When AlB3N3Sb (R3m) is calculated with MS-PBEl, the volume is 10 Å³ per atom.